Calculated properties

Task: estimate the HISS result for a dangling bond on a Ge atom back-bonded to two Ge and one Si, near the interface between SiO2 and unstrained Si0.25Ge0.75(001) (0.5 Å into the Si0.25Ge0.75 from interface 2, total charge 0, reaction: Ge• + HCl → Ge-Cl + H) (remark: one path at one site in one model; not checked against measurements).
Answer: formation energy of the initial state from the neutral dangling bond and gas-phase HCl 0.06 eV, energy change from the isolated neutral dangling bond and gaseous HCl to the final state 1.20 eV and reaction energy for infinitely separated reactants and products 1.11 eV